Computed values

rev-vdW-DF2 gives surface-bound CH₃NHCH₂CH₂N(CH₃)CH₃ on aluminum-terminated Ni₂Al₃(101̄1) (remark: this method missed its lab check on binding energies) a ΔG of adsorption at 200 °C and a pressure of 10 Pa, harmonic adsorbate model of -0.31 eV, a ΔG of adsorption at 300 °C and a pressure of 10 Pa, harmonic adsorbate model of 0.01 eV and a ΔG of adsorption at 400 °C and a pressure of 10 Pa, harmonic adsorbate model of 0.32 eV.

optB88-vdW//rev-vdW-DF2 predicts that the cyclic adsorbate cyclo[CH₂CH₂CH₂CHCH] on a Rh(100) slab (remark: the same calculation in rev-vdW-DF2 missed its lab check on binding energies) has a ΔG of adsorption at 200 °C and a pressure of 10 Pa, harmonic adsorbate model of -0.25 eV, a ΔG of adsorption at 300 °C and a pressure of 10 Pa, harmonic adsorbate model of 0.02 eV and a ΔG of adsorption at 400 °C and a pressure of 10 Pa, harmonic adsorbate model of 0.28 eV.

r²SCAN+rVV10//rev-vdW-DF2 predicts that CH3C(CH2)CH3 adsorbed on Al-terminated NiAl(100) (remark: the same calculation in rev-vdW-DF2 missed its lab check on binding energies) has a ΔG of adsorption at 200 °C and a pressure of 10 Pa, harmonic adsorbate model of -0.40 eV, a ΔG of adsorption at 300 °C and a pressure of 10 Pa, harmonic adsorbate model of -0.14 eV and a ΔG of adsorption at 400 °C and a pressure of 10 Pa, harmonic adsorbate model of 0.13 eV.

optB88-vdW//rev-vdW-DF2 predicts that AlFI2 adsorbed on Al-terminated D023-ZrAl3(110) (remark: the same calculation in rev-vdW-DF2 missed its lab check on binding energies) has a ΔG of adsorption at 200 °C and a pressure of 10 Pa, harmonic adsorbate model of -1.22 eV, a ΔG of adsorption at 300 °C and a pressure of 10 Pa, harmonic adsorbate model of -0.95 eV and a ΔG of adsorption at 400 °C and a pressure of 10 Pa, harmonic adsorbate model of -0.68 eV.

optB88-vdW//rev-vdW-DF2 gives the C₂H₂ adsorbate on Ir(100) (remark: the same calculation in rev-vdW-DF2 missed its lab check on binding energies) a ΔG of adsorption at 200 °C and a pressure of 10 Pa, harmonic adsorbate model of -2.28 eV, a ΔG of adsorption at 300 °C and a pressure of 10 Pa, harmonic adsorbate model of -2.02 eV and a ΔG of adsorption at 400 °C and a pressure of 10 Pa, harmonic adsorbate model of -1.76 eV.

r²SCAN+rVV10//rev-vdW-DF2 gives AlH2(Me-amd) adsorbed on Al/Cu-terminated θ-CuAl2(101) (Me-amd: N,N'-dimethylacetamidinate) (remark: the same calculation in rev-vdW-DF2 missed its lab check on binding energies) a ΔG of adsorption at 200 °C and a pressure of 10 Pa, harmonic adsorbate model of -0.31 eV, a ΔG of adsorption at 300 °C and a pressure of 10 Pa, harmonic adsorbate model of 0.00 eV and a ΔG of adsorption at 400 °C and a pressure of 10 Pa, harmonic adsorbate model of 0.32 eV.

rev-vdW-DF2 gives cyclo[CH2CH2CH2CH2CH2CH2] adsorbed on Pt(111) (remark: this method missed its lab check on binding energies) a ΔG of adsorption at 200 °C and a pressure of 10 Pa, harmonic adsorbate model of 0.32 eV, a ΔG of adsorption at 300 °C and a pressure of 10 Pa, harmonic adsorbate model of 0.55 eV and a ΔG of adsorption at 400 °C and a pressure of 10 Pa, harmonic adsorbate model of 0.78 eV.